## amorphous InGaZnO₄ quenched at 270 K/ps, O atom (bonded to 4 Zn at 1.89 to 2.10 Å), sample 6, generated by quenching, no defect introduced
DFT-r2SCAN results
remark: such values missed their lab check; a learned potential made the glass
nuclear quadrupole coupling constant C_Q of ¹⁷O: -1.60 MHz
ηQ: 0.61